Computed values

| Crystal | Symmetry | Theory | Calculated VBM–CBM gap [eV] |
|---|---|---|---|
| ordered GeSe0.5Te0.5 | No. 166 | MS2 | 0.2 |